First-principles data

We ran DD-RSH-CAM on Si<sub>N</sub> in MoN<sub>2</sub> (space group P6<sub>3</sub>/mmc) and found that its charge-state transition level (0/-) referenced to the VBM is 0.03 eV and its charge-state transition level (0/-) under the CBM is 1.44 eV.